Computed values

- V3O4F2 in No. 31: r2SCAN+U valence band edge splitting ΔEv between spin channels 2.36 eV, width of the fully spin-polarized energy window above the CBM 1.26 eV
- SrCr(PO4)2 in No. 2: r2SCAN+U valence band edge splitting ΔEv between spin channels 0.18 eV, width of the fully spin-polarized energy window above the CBM 1.91 eV
- MnVP2O7 in C2: r2SCAN+U valence band edge splitting ΔEv between spin channels 1.81 eV, width of the fully spin-polarized energy window above the CBM 0.13 eV
- K3MgPu2O9 in Cm: r2SCAN+U valence band edge splitting ΔEv between spin channels 0.61 eV, width of the fully spin-polarized energy window above the CBM 0.17 eV
- Sr2AmNbO6 in No. 14: r2SCAN meta-GGA valence band edge splitting ΔEv between spin channels 2.56 eV, width of the fully spin-polarized energy window above the CBM 1.04 eV
- CsNpSe2 in No. 194: r2SCAN+rVV10 valence band edge splitting ΔEv between spin channels 1.85 eV, width of the fully spin-polarized energy window above the CBM 0.42 eV
- Ba3EuBr4F4 in No. 99: r2SCAN+rVV10 valence band edge splitting ΔEv between spin channels 4.02 eV, width of the fully spin-polarized energy window above the CBM 0.03 eV
- K7Fe4Te8 in No. 9: r2SCAN+rVV10 valence band edge splitting ΔEv between spin channels 0.10 eV, width of the fully spin-polarized energy window above the CBM 0.17 eV
- C16H24N2NiO14S2 in P-1: r2SCAN+rVV10 valence band edge splitting ΔEv between spin channels 0.00 eV, width of the fully spin-polarized energy window above the CBM 0.00 eV
- Al2PuCl8 in No. 15: r2SCAN+rVV10 valence band edge splitting ΔEv between spin channels 4.50 eV, width of the fully spin-polarized energy window above the CBM 0.63 eV
- BaNbF6 in No. 166: r2SCAN meta-GGA valence band edge splitting ΔEv between spin channels 5.58 eV, width of the fully spin-polarized energy window above the CBM 0.44 eV
- CeSc(BO3)2 in No. 148: r2SCAN+U valence band edge splitting ΔEv between spin channels 2.42 eV, width of the fully spin-polarized energy window above the CBM 0.69 eV
- LaCeTi2O6 in No. 31: r2SCAN+U valence band edge splitting ΔEv between spin channels 3.30 eV, width of the fully spin-polarized energy window above the CBM 0.43 eV
- Fr3YbF6 in No. 166: r2SCAN meta-GGA valence band edge splitting ΔEv between spin channels 0.96 eV, width of the fully spin-polarized energy window above the CBM 2.88 eV
- Na6Mn3Br14 in No. 143: r2SCAN+U+rVV10 valence band edge splitting ΔEv between spin channels 0.18 eV, width of the fully spin-polarized energy window above the CBM 2.27 eV
- Gd2PuO6 in No. 71: r2SCAN+U valence band edge splitting ΔEv between spin channels 0.74 eV, width of the fully spin-polarized energy window above the CBM 1.40 eV
- Cu3Mn5Cl16 in No. 8: r2SCAN+U valence band edge splitting ΔEv between spin channels 0.15 eV, width of the fully spin-polarized energy window above the CBM 0.03 eV
- C10H10MnN4O10 in No. 14: r2SCAN+rVV10 valence band edge splitting ΔEv between spin channels 1.96 eV, width of the fully spin-polarized energy window above the CBM 0.01 eV
- Cs2Ni(NO3)4 in No. 2: r2SCAN+U valence band edge splitting ΔEv between spin channels 0.27 eV, width of the fully spin-polarized energy window above the CBM 0.01 eV
- olivine-type NaEuGeO4: r2SCAN meta-GGA valence band edge splitting ΔEv between spin channels 0.70 eV, width of the fully spin-polarized energy window above the CBM 3.21 eV
- Rb3VF6 in C2/m: r2SCAN+U valence band edge splitting ΔEv between spin channels 3.53 eV, width of the fully spin-polarized energy window above the CBM 1.25 eV
- AgMnPuO6 in P-31c: r2SCAN+U valence band edge splitting ΔEv between spin channels 0.45 eV, width of the fully spin-polarized energy window above the CBM 0.55 eV
- Cr4O3F9 in No. 1: r2SCAN+U valence band edge splitting ΔEv between spin channels 1.86 eV, width of the fully spin-polarized energy window above the CBM 1.53 eV
- Na3TiP3O9N in P1: r2SCAN+U valence band edge splitting ΔEv between spin channels 2.47 eV, width of the fully spin-polarized energy window above the CBM 0.63 eV